{"compound": "orthorhombic TaRhGe", "space_group": "Pnma", "method": "DFT-r2SCAN", "crystal density [g/cm³]": 12.95, "decomposition energy (negative if stable) [meV/atom]": 27, "cohesive energy [eV atom⁻¹]": 6.35, "electronic DOS g(E_F) [per eV per atom]": 0.17}